First-principles data

* α-cristobalite SiO2(101) surface with 4.9 single silanols/nm², etch step (*O)SnF3 + HF(g) + H2O(g) → *OH + H2O(g) + SnF4(g) (HF breaking the last Sn-O back bond, with H2O as the proton's relay; once the site has reacted with 2 HF; Sn in place of the reacting Si atom; the site also has a dative bond to *OH), 1.63 nm² cell: rev-vdW-DF2//r²SCAN+rVV10 (remark: not checked against measurements; a lower adsorbed state, with the proton already passed, may exist; a proton is already shared or passed in the adsorbed state) co-adsorption energy of the two reactant molecules (negative if bound) -1.63 eV